- α-aluminium oxide (R-3c, No. 167), Mn atom occupying an Al lattice site, charge 0, spin 2, about C1 symmetry, nucleus: O with 3 Al at 1.83 to 1.96 Å and 1 Mn at 2.08 Å, 2.08 Å from the atom with the most spin: DD-PBE0 on HSE06 geometries isotropic part of the ¹⁷O hyperfine tensor -10.0 MHz, A_dip(¹⁷O) (A∥ = A_iso + 2A_dip) -1.91 MHz, ¹⁷O C_Q 2.32 MHz, net unpaired spin inside the atomic Voronoi polyhedron 0.049 electrons
- 3C-carborundum (F-43m, No. 216), Mg atom occupying a Si lattice site, 3C polytype, charge -1, spin 1/2, about C3v symmetry, nucleus: C with 4 Si at 1.88 to 1.89 Å, 2.89 Å from the atom with the most spin, mean of 3 alike: DD-PBE0 on HSE06 geometries ¹³C isotropic hyperfine parameter a_iso 12.4 MHz, axial component b of the carbon-13 hyperfine tensor (A∥ = a + 2b) 5.77 MHz, net unpaired spin inside the atomic Voronoi polyhedron 0.052 electrons
- amorphous fluorinated silicon oxide (SiOF) with 7 at.% fluorine (simulation cell Si36F8O68), one NH3 molecule, at one cell's bottleneck, in a ring of 10 Si and 10 O atoms, centred 2.28 Å from the nearest atom of the undisturbed glass, closest contact H to O 2.07 Å: r²SCAN+rVV10 (remark: not checked against measurements; the glass is a bond-switching model) energy barrier for permeation from the gas phase to the highest saddle point on the most favourable path through the glass 0.09 eV, energy barrier for diffusion along the easiest path through the glass (highest point minus lowest-energy site) 0.72 eV, ZPE-corrected minus uncorrected permeation barrier 0.09 eV
- α-cristobalite SiO2(101) surface with 4.9 single silanol groups per nm², band of the Hf-O stretch of O bonded to Ga and Hf (mixed with the Ga-O stretch of O bonded to Ga and Hf; one mode per cell) at the reacting site after the step Ga-O-H* + HfCl4 → Ga-O-HfCl3* + HCl (earlier: GaMe3 binds at O-H and loses Me as CH4, then H2O replaces the grafted group's Me with OH, releasing CH4 (twice)), 1.6 nm² cell: DFT (PBEsol) (remark: not checked against measurements; another conformer than in r2SCAN+rVV10; the product may have lower forms) I_IR per cell (E ⊥ surface) 190 km/mol